First-principles data

r2SCAN+rVV10 gives the removal of one surface atom as ZnCl2(g) on originally bare (10-10) face of wurtzite-type ZnO after uptake of 1.5 HCl molecules per square nanometer (A = 1.34 nm² per surface cell) (remark: not checked against measurements; an upper bound) a ΔE$_{removal}$ at the most favorable site found, with any ligands drawn from the surface of 3.69 eV.